According to RPBE//rev-vdW-DF2, the reaction RuO(dmbd)* → RuO* + dmbd* on Ru(10-11) (dmbd: 2,3-dimethylbutadiene) (remark: the barrier may be far too high, as the path may not begin at the reactant's lowest pose; an earlier saddle may be higher; only an estimate, as no saddle converged) has a reaction barrier measured from the adsorbed reactant of 1.59 eV. At the r2SCAN+rVV10//rev-vdW-DF2 level, the reaction Mo((CH3)3CN)2(N(CH3)2)2* → Mo((CH3)3CN)2(CH3NCH2)(N(CH3)2)* + H* on Mo(110) precovered with 9.1 O per nm² (supercell area of 1.75 nm²) (remark: the same calculation in rev-vdW-DF2 missed its lab check on clean surfaces' barriers; the layer rearranges into a higher form than its reference, and a lower one may exist; the barrier may be too high, as the path starts above the reactants' lowest state) shows a reaction barrier measured from the adsorbed reactant of 0.61 eV. According to RPBE//rev-vdW-DF2, the elementary step CCF3* + * → CCF2* + F* on Ir(111) has a reaction barrier measured from the adsorbed reactant of 1.31 eV. At the optB88-vdW//rev-vdW-DF2 level, the dissociation of adsorbed CH2NH into adsorbed CH2 and NH on the Si-terminated Mo5Si3(110) surface (remark: the same calculation in rev-vdW-DF2 missed its lab check; a much lower path may exist) shows a reaction barrier measured from the adsorbed reactant of 1.70 eV and a TS energy vs. gas-phase reactant of -0.53 eV.